We ran r²SCAN on Ti₄InSiN₂ (space group No. 187) and found that its absorption cross section per unit volume of a small sphere in water from 400 to 700 nm is 15 μm²/μm³ and its absorption cross section per unit volume of a small sphere in water from 700 to 1350 nm is 5.8 μm²/μm³.